When monoclinic (P21/c) HfO<sub>2</sub> with Al on 6.25% of cation sites and H on 3.12% of anion sites (stress-free, one quasi-random Hf30Al2O62H2 cell) is calculated with r²SCAN+rVV10, the effective coordination number of aluminum is 5.3, the d<sub>mean</sub>(Al), bond length is 1.935 angstrom, the effective coordination number of hafnium is 6.7, the d<sub>mean</sub>(Hf), bond length is 2.118 angstrom, the effective coordination number of oxygen is 3.4 and the d<sub>mean</sub>(O), bond length is 2.109 angstrom.
We ran transition-state theory with Eckart tunneling on CCSD(T)//ωB97X-D3(BJ) on the gas-phase protolysis SiBr2F2 + HF → SiBrF3 + HBr (remark: the same calculation in ωB97M-V missed its lab check on rates; its basis overbinds saddles with such heavy atoms, so the barrier is probably too low) and found that its log10(k<sub>∞</sub>/cm³ molecule⁻¹ s⁻¹) at 100 °C is -29.5, its log10(k<sub>∞</sub>/cm³ molecule⁻¹ s⁻¹) at 200 °C is -26.0, its log10(k<sub>∞</sub>/cm³ molecule⁻¹ s⁻¹) at 300 °C is -23.7 and its log10(k<sub>∞</sub>/cm³ molecule⁻¹ s⁻¹) at 400 °C is -22.1.
We ran r²SCAN with HSE06 band edges + a polaron self-interaction correction on the point defect K<sub>Al</sub> in Al<sub>7</sub>BN<sub>8</sub> (space group #8) (an ordered alloy, on the 4b site with 4 N neighbours at a mean 1.90 Å) (remark: a lower state may be missing; the host's gap may be too narrow) and found that its (-/2-) double acceptor level above the valence band is 2.39 eV and its (-/2-) double acceptor level below the conduction band is 2.69 eV.
We ran r²SCAN-D4/SMD//B3LYP-D4 on the aqueous cleavage of the Si-H bond of Si(OSiH3)(SiH3)2-H (a cluster model of silicon's native oxide) by water (helped by NH3) (3 further explicit waters, etchant at 1 mol/L, associative path) (remark: this method missed its lab check) and found that its relative Gibbs energy of the pre-reactive complex (25 °C, separated reactants as zero) is 29.5 kJ mol⁻¹, its activation free energy ΔG‡ from the isolated reactants to TS1 at 25 °C (H transfer with formation of the Si-O bond) is 40.7 kJ mol⁻¹, its Gibbs energy of the addition intermediate at 25 °C measured from the isolated reactants is 36.2 kJ mol⁻¹, its G<sub>rel</sub> of the second TS (Si–H bond rupture with H transfer, 25 °C, zero at the isolated reactants) is 47.5 kJ mol⁻¹ and its Gibbs free energy change from the separated reactants to the product complex at 25 °C is -69.0 kJ mol⁻¹.
When an In atom (neighbours O at 2.06, 2.18 and 2.18 Å; nearest metal Ga at 2.97 Å; 3.76 Å from the defect) with the most spin in its sphere at an O vacancy holding one H (charge 0; as H on metal; the missing O was bonded to 1 In, 1 Ga and 1 Zn; nearest metals In at 2.1 Å, Zn at 2.1 Å, Ga at 3.0 Å, Ga at 3.5 Å and Zn at 3.7 Å) in amorphous InGaZnO4 of low density (4.75 g/cm³) is calculated with HSE06 on r²SCAN geometries (remark: not checked against measurements; a learned potential made the glass; this method's Ga and In couplings were 30 to 70% too small in two measured radicals; the isotropic part lacks core polarization; this form is never the stable one in HSE06), the isotropic hyperfine parameter a for In-115 is 7314 MHz, the A<sub>min</sub>(¹¹⁵In) (hyperfine principal value of smallest magnitude) is 7204 MHz, the principal hyperfine parameter A<sub>ii</sub> of ¹¹⁵In (second largest in magnitude) is 7213 MHz and the principal hyperfine parameter A<sub>ii</sub> of ¹¹⁵In (largest in magnitude) is 7527 MHz.
We ran PBEsol on rescaled r²SCAN geometries on the F-H complex (off-center substitutional F at the Ru site, interstitial H) in Ru (space group P63/mmc) (supercell of 96 sites, d(F–H) = 2.04 Å, no host neighbors in common, CN(F–Ru) = 4, CN(H–Ru) = 3) (remark: not checked against measurements; may include binding to the vacancy beside F; the interaction reaches far, so further shells and periodic images may matter) and found that its pair binding energy (positive when binding is favorable) is 0.282 eV.
We ran r2SCAN on Al on Zr's site next to Al on Zr's site in monoclinic ZrO2 (space group P21/c) (charge 0) (remark: such values missed their lab check, which had only other elements) and found that its Zr 3d initial-state CLS (binding-energy scale, perfect-crystal reference) of one atom at a distance of 3.4 Å from the defect centre is 0.03 eV, its Zr 3d initial-state CLS (binding-energy scale, perfect-crystal reference) of one atom at a distance of 4.8 Å from the defect centre is 0.19 eV and its average change in zirconium 3d binding energy from its perfect-crystal value for 2 atoms 5.1 Å from the defect center (initial-state approximation) is -0.15 eV.
When a C atom (in C4HF6; bonded to 2 F and C, and to O of the surface) of reacted hexafluorobutadiene (turned into C4HF6 (with H from the slab, on Hf and O)) on OH-terminated m-HfO<sub>2</sub>(001) (7.6 bridging OH nm⁻²) (coverage 0.95 per nm²) is calculated with r²SCAN ΔSCF on r²SCAN+rVV10 geometries (remark: its lab check passed, but had no case like this; other products may be lower), the C 1s binding energy (referenced to the vacuum level of the adsorbate-free surface, calibrated to one measured line) is 296.67 eV.